- Ta$_{9}$Au$_{2}$ [I4/mmm, no. 139]: r2SCAN meta-GGA volume 17.8 Å³ per atom
- CoPdPt [R-3m]: r2SCAN meta-GGA net moment 0.87 μB per atom
- SrNd$_{2}$Ga$_{2}$O$_{7}$ [P2$_{1}$/c, no. 14]: r2SCAN meta-GGA energy of formation -2.89 eV per atom
- NiPt$_{2}$Sn$_{3}$ [P6$_{3}$/mmc, no. 194], (10$\bar{1}$0) surface: r2SCAN meta-GGA adsorption energy of H by r2SCAN -0.41 eV, adsorption energy of S by r2SCAN -0.55 eV, adsorption energy of H less that of S by r2SCAN 0.13 eV
- La$_{15}$AgO$_{24}$ [I4/m, no. 87]: r2SCAN meta-GGA volume 17.0 Å³ per atom
- La$_{4}$RhTe$_{3}$ [I4$_{1}$32, no. 214]: r²SCAN+rVV10 volume 32.3 Å³ per atom
- Ga$_{12}$O$_{17}$ [C2/m, no. 12]: r2SCAN meta-GGA volume 10.8 Å³ per atom
- LiMgFeCr2NbO8 [C2/m]: r2SCAN meta-GGA (remark: the magnetic order is undecided) largest atomic moment 3.47 μB, magnetisation 0.00 T